Calculated properties

According to PBEsol ΔSCF on r2SCAN+rVV10 geometries, a surface In atom (bonded to 3 P, and to Ru of the adsorbate; 0.2 Å below the adsorbate-free surface's top heavy atom) beside reacted RuO4 (split into O3Ru (on In and P) and O (on In and P)) on clean InP(110) surface (θ = 0.68 nm⁻²) (remark: its lab check passed, but had no case like this; its calibration, in a metal, may not carry over; other products may be lower) has a binding energy Eb of the indium 3d5/2 level with respect to the vacuum level of the surface without adsorbates (calibrated to one measured line) of 448.68 eV.
At the HSE06 ΔSCF on r2SCAN+rVV10 geometries level, an In atom (in C2H6In; bonded to 2 C, and to 2 O of the surface) of reacted InMe3 (split into C2H6In (on O) and CH3 (on Al)) on bare a-Al₂O₃ surface (θ = 0.90 nm⁻²) (remark: its lab check passed, but had no case like this; one small patch, and a learned potential made the glass; its calibration, in a metal, may not carry over; other products may be lower) shows a binding energy Eb of the indium 3d5/2 level with respect to the vacuum level of the surface without adsorbates (calibrated to one measured line) of 450.46 eV.
According to HSE06 ΔSCF on r2SCAN+rVV10 geometries, a surface In atom (bonded to 5 O, and to F of the adsorbate; 0.9 Å below the adsorbate-free surface's top heavy atom) beside reacted WF6 (split into F5W (on In and O) and F (on In)) on bixbyite In₂O₃ exposing an adsorbate-free (111) plane (θ = 0.56 nm⁻²) (remark: its lab check passed, but had no case like this; its calibration, in a metal, may not carry over; other products may be lower) has a binding energy Eb of the indium 3d5/2 level with respect to the vacuum level of the surface without adsorbates (calibrated to one measured line) of 449.27 eV.
At the r2SCAN ΔSCF on r2SCAN+rVV10 geometries level, an In atom (bonded to 3 C, and to O of the surface) of intact adsorbed InMe3 on clean (1̄11) face of ZrO₂ in the monoclinic phase (θ = 0.75 nm⁻²) (remark: its lab check passed, but had no case like this; its calibration, in a metal, may not carry over) shows a binding energy Eb of the indium 3d5/2 level with respect to the vacuum level of the surface without adsorbates (calibrated to one measured line) of 448.80 eV.
According to PBEsol ΔSCF on r2SCAN+rVV10 geometries, an In atom (in Cl3In; bonded to 3 Cl, and to Ge of the surface) of reacted InCl3 (inserted into a surface Ge-Si bond) on (2×1)-reconstructed Si₀.₅Ge₀.₅(100) with each dimer atom capped by a single H (θ = 0.82 nm⁻²) (remark: its lab check passed, but had no case like this; one random arrangement of the alloy; its calibration, in a metal, may not carry over; other products may be lower) has a binding energy Eb of the indium 3d5/2 level with respect to the vacuum level of the surface without adsorbates (calibrated to one measured line) of 449.44 eV.
At the HSE06 ΔSCF on r2SCAN+rVV10 geometries level, an In atom (in C2H6In; bonded to 2 C, and to 2 O of the surface) of the adsorbed product of the step O-H* + InMe3 → O-InMe2* + CH4 on hydroxylated monoclinic HfO2(-111), with 2.3 terminal OH and 2.3 bridging OH per nm² (coverage 0.76 per nm²) (remark: its lab check passed, but had no case like this; its calibration, in a metal, may not carry over; the product may have lower forms) shows a binding energy Eb of the indium 3d5/2 level with respect to the vacuum level of the surface without adsorbates (calibrated to one measured line) of 449.60 eV.
At the r2SCAN ΔSCF on r2SCAN+rVV10 geometries level, a surface In atom (bonded to 3 As, and to O of the adsorbate; 0.3 Å below the adsorbate-free surface's top heavy atom) beside the adsorbed product of the step MeOH → OMe* + H* (MeOH dissociates at a bond to H) on clean InAs(110) surface (θ = 0.64 nm⁻²) (remark: its lab check passed, but had no case like this; its calibration, in a metal, may not carry over; the product may have lower forms) shows a binding energy Eb of the indium 3d5/2 level with respect to the vacuum level of the surface without adsorbates (calibrated to one measured line) of 448.77 eV.